DFT results

Calculations on Ba2BiInSe5 [No. 36] with PBE yield a heat of formation of -1.2 eV atom⁻¹.
With PBE, we obtain for ZnBe2Cl6 [No. 118] a heat of formation of -1.4 eV atom⁻¹.
With r²SCAN, we obtain for Li2PtH2 [No. 139] a heat of formation of -0.5 eV atom⁻¹.
Calculations on K3VS4 (potassium tetrathiovanadate(V)) [No. 36] (without spin polarization) with PBE yield a heat of formation of -1.2 eV atom⁻¹.
Calculations on CaRu2SiAs [No. 129] with r2SCAN+rVV10 yield a heat of formation of -0.8 eV atom⁻¹.
With PBE, we obtain for Mo2C [P-3m1] a heat of formation of -0.1 eV atom⁻¹. When Mo2C (phase not stated) is measured, the formation enthalpy is -45.56 kJ/mol (298 K).
With r2SCAN+D4, we obtain for Ge3TeSe2 [No. 160] a heat of formation of -0.2 eV atom⁻¹.
Calculations on Ag2BaGeSe4 [No. 23] with HSE06 yield a heat of formation of -0.9 eV atom⁻¹.
Calculations on MnVN2 [P4/mmm] with r²SCAN yield a heat of formation of -0.9 eV atom⁻¹.
With PBE, we obtain for Hf2WO7 [P-1] a heat of formation of -2.9 eV atom⁻¹.
Calculations on YCd2 [No. 65] with r²SCAN yield a heat of formation of -0.3 eV atom⁻¹.
With r²SCAN, we obtain for VCo2Cu [No. 225] a heat of formation of 0.0 eV atom⁻¹.
Calculations on Y4Au5Sb3 [No. 38] with PBE yield a heat of formation of -0.8 eV atom⁻¹.
Calculations on AcRh2Zn2 [I4/mmm] with PBE yield a heat of formation of -0.5 eV atom⁻¹.
With r2SCAN+rVV10, we obtain for BaPd2S4 [No. 11] a heat of formation of -1.0 eV atom⁻¹.
With PBE, we obtain for NiCr2O4 [Fd-3m] a heat of formation of -1.6 eV atom⁻¹. Measurements on NiCr2O4 (Fd-3m) find a formation enthalpy of -1375.7 kJ/mol, or -2.0369 eV/atom (cubic, 298 K).
With r²SCAN, we obtain for U2V [No. 191] a heat of formation of -0.1 eV atom⁻¹.
Calculations on CsInI4 [I41/a] with HSEsol yield a heat of formation of -1.0 eV atom⁻¹.
Calculations on PBr6Cl11 [No. 146] with r2SCAN+D3 yield a heat of formation of -0.3 eV atom⁻¹.
With r2SCAN+rVV10, we obtain for Ag2Pb3Se4 [R-3m] a heat of formation of -0.5 eV atom⁻¹.
With r²SCAN, we obtain for BaIClF [No. 139] a heat of formation of -2.6 eV atom⁻¹.
Calculations on Li2V(PO4)F2 [No. 2] with r2SCAN+U yield a heat of formation of -2.8 eV atom⁻¹.
With r2SCAN+rVV10, we obtain for NaTlCdTe2 [I-4m2] a heat of formation of -0.6 eV atom⁻¹.
Calculations on TlLuS2 [R-3m] with PBE yield a heat of formation of -1.5 eV atom⁻¹.
Calculations on K2Ca3Ge8 [No. 1] with r²SCAN yield a heat of formation of -0.4 eV atom⁻¹.
Calculations on orthorhombic B6S with r²SCAN yield a heat of formation of -0.3 eV atom⁻¹.
With r2SCAN+rVV10, we obtain for CsPdCl3 [No. 72] a heat of formation of -1.4 eV atom⁻¹.
With r2SCAN+rVV10, we obtain for cubic CuFe2O4 [Fd-3m] a heat of formation of -1.3 eV atom⁻¹. As measured, CuFe2O4 (phase not stated) has a formation enthalpy of -966.5 kJ/mol (298 K).
Calculations on Au2In3Sb [I-42d] with r²SCAN yield a heat of formation of -0.2 eV atom⁻¹.
Calculations on NaSiON [No. 29] with r²SCAN yield a heat of formation of -1.9 eV atom⁻¹.
Calculations on SrCu2Cd(CN)4 [Pm] with r²SCAN yield a heat of formation of 0.0 eV atom⁻¹.
With r2SCAN+rVV10, we obtain for KInSn2Se6 [No. 1] a heat of formation of -0.7 eV atom⁻¹.